Computed values

HSE06+BSE run on P₂O₃ (space group No. 160) finished: lowest direct exciton binding energy = 1.624 eV, lowest dipole-allowed exciton energy = 4.035 eV, real part of the complex refractive index at 589 nm with excitonic effects = 1.861
HSE06+BSE run on TeO₂F₂ (space group No. 123) finished: lowest direct exciton binding energy = 1.423 eV, lowest dipole-allowed exciton energy = 2.338 eV, threshold energy for strong absorption (10 per micrometer) = 2.247 eV
HSE06+BSE run on C₇H₇BrO₄ (space group No. 2) finished: lowest direct exciton binding energy = 1.446 eV, lowest dipole-allowed exciton energy = 2.402 eV
HSE06+BSE run on LaPtSbO₆ (space group No. 149) (remark: doubtful) finished: lowest direct exciton binding energy = 1.796 eV